Calculated properties

| compound | case | functional | zero-point energy E$_{ZP}$ [eV] |
|---|---|---|---|
| gaseous Mn(iPr-amd)2⁺ | quintet, cation of: bis(N,N'-diisopropylacetamidinato)manganese | ωB97X-D3(BJ) | 13.441 |
| gaseous Pd(NH2)(hfac)⁺ | doublet, cation of: amido(hexafluoroacetylacetonato)palladium | ωB97X-D3(BJ) | 2.549 |
| gaseous GaCl2(hfac) | name: dichloro(hexafluoroacetylacetonato)gallium | ωB97X-D3(BJ) | 1.943 |
| gaseous W(CO)5(thf)⁻ | doublet, in loosely held pieces, anion of: pentacarbonyl(tetrahydrofuran)tungsten | ωB97X-D3(BJ) | 4.319 |